rutile GeO2 in P42/mnm, Na substituting for Ge, 1 in 16 by r²SCAN => substitution energy E<sub>sub</sub> 7.94 eV
Ba<sub>2</sub>HfTe<sub>4</sub> in #11, vanadium incorporated on the hafnium sublattice, 1 out of 4 by HSE06 (remark: doubtful: it includes the strain energy of another functional's geometry) => substitution energy E<sub>sub</sub> 1.36 eV
Sc<sub>3</sub>ZrO<sub>6</sub> in #11, bromine incorporated on the oxygen sublattice (site 2 of 6), 1 out of 24 by BEEF-vdW (remark: doubtful: it includes the strain energy of another functional's geometry) => substitution energy E<sub>sub</sub> 6.53 eV
CsCl-type TmCd in Pm-3m, Sn substituting for Cd, 1 in 16 by SevenNet-0 (machine-learned potential) => substitution energy E<sub>sub</sub> -0.84 eV